First-principles data

Within DFT (r2SCAN), VBN2 (space group No. 12) is found to have a formation energy per atom of -0.89 eV atom⁻¹.